DFT results

beta-Si3N4 [P63/m], C on N's site, on the 2c site with 3 Si neighbours at a mean 1.73 Å / r2SCAN with HSE06 band edges (remark: this method missed its lab check) / highest thermodynamically stable charge state: 1 e / lowest value of q among the stable charge states: -1 e